Calculated properties

## InGaZnO4 in the amorphous state, In atom (bonded to 5 O; 2.92 Å from the defect) at interstitial H (charge +1; as a hydroxyl; nearest metals Ga at 2.4 Å, In at 2.5 Å, In at 2.7 Å, In at 2.9 Å and In at 3.0 Å)
LAK on r2SCAN geometries results
remark: such values missed their lab check, which had only other elements; a learned potential made the glass; the sign means little, as η is near 1
quadrupole coupling constant C_Q of ¹¹⁵In: 284 MHz